| Crystal | Symmetry | Theory | Result |
|---|---|---|---|
| orthorhombic lanthanum orthochromite | - | Boltzmann equation in r²SCAN | r2SCAN BTE coherent share of κ_lat at 300 K 7.26 %; mean relative phonon linewidth at 300 K (BTE, r2SCAN) 1.96 % |
| FeLa3O6 | Cmc21 | r²SCAN+U | ρ 5.94 g cm⁻³; decomposition energy ΔEd (compound minus competing phases) 10 meV per atom |